* InAlBi2 (P3m1), on the lattice of InGaBi2: PBE theoretical band gap 0.00 eV
* B3Al2Sb5 (C2): PBE V/N 22.6 Å³/atom
* Zr2CN (R-3m), -1% biaxial strain in the (0001) plane: RPBE V/N 12.7 Å³/atom
* ZrMoS4 (P-6m2): PBE (remark: doubtful) near-Fermi-level density of states (DOS, window half-width ≈ 0.2 eV) 0.180 states/eV per atom
* Pb4SeTe3 (R-3m), +3% uniaxial strain along [11-20]: PET-MAD-S 1.6 (machine-learned potential) energy difference ΔE with respect to the unstrained lattice 3.217 meV/atom, tension-positive uniaxial stress 1.058 GPa
* Hg6SSe2Te3 (P3m1): PET-OMat-S (machine-learned potential) V/N 33.2 Å³/atom
* Cs5RbI6 (P-3m1): PBEsol B0 10 GPa
* TiTa (Cmmm), +3% biaxial strain in the (001) plane: PBEsol near-Fermi-level density of states (DOS, window half-width ≈ 0.2 eV) 1.718 states/eV per atom, ⟨vF⟩ 3.629 10⁵ m/s, energy difference ΔE with respect to the unstrained lattice 16.42 meV/atom, average in-plane normal stress (+ tensile, − compressive) 5.085 GPa
* Ba2YTaF12 (C222), +2% uniaxial strain along [010]: PBEsol lattice constant a 7.690 Å, lattice constant b 11.61 Å, lattice constant c 5.483 Å, ρ 5.239 g/cm³, avg. NN distance rNN 2.138 Å, minimum distance from Ba to its nearest neighbors 2.615 Å
* Ge3Si2 (R-3m), +1.2% biaxial strain in the (0001) plane: PET-OMAD-S (machine-learned potential) V/N 21.9 Å³/atom
* Na2FeInF7 (Imma): r2SCAN highest spin magnetic moment among all atomic sites 3.680 Bohr magnetons
* MgSn2O3 (P21/m), -1.2% uniaxial strain along [010]: PBE+D3(BJ) longest Mg–X distance (X = first-shell neighbor) 2.018 Å, mean transverse normal strain 0.615 %
* Zr2CoNiSi4 (Pm), +0.75% biaxial strain in the (001) plane: PBEsol near-Fermi-level density of states (DOS, window half-width ≈ 0.2 eV) 0.349 states/eV per atom, energy difference ΔE with respect to the unstrained lattice 1.128 meV/atom, average in-plane normal stress (+ tensile, − compressive) 1.684 GPa
* Mn2SnTiO6 (R3): LDA directionally averaged hole effective mass (harmonic mean) 2.010 mₑ, highest spin magnetic moment among all atomic sites 4.108 Bohr magnetons
* Co3Ni2Cu3Al8 (Pmm2), at 20 GPa: LDA (remark: doubtful: the smearing may have much effect on the result) magnetization M 0.00 Bohr magnetons per atom
* Fe2PtPd3Ni2 (Pmm2), +0.8% biaxial strain in the (001) plane: SevenNet-l3i5 (machine-learned potential) energy difference ΔE with respect to the unstrained lattice 1.183 meV/atom, average in-plane normal stress (+ tensile, − compressive) 1.693 GPa